{"formula": "HfSnGe4Si2O16", "sg": "Cm, monoclinic", "xc": "PBEsol", "mean atomic volume [A^3/atom]": 9.7}
{"formula": "VTaSe4", "sg": "P-6m2, hexagonal", "case": "non-spin-polarized", "xc": "r2SCAN", "theoretical bandgap [eV]": 0.00}